Simulation summary

Compound & Space group & Method & Remark & Bulk modulus B [GPa] \\
\hline
Mn2IrSn & F-43m & HSE06 & not the ground state & 146 \\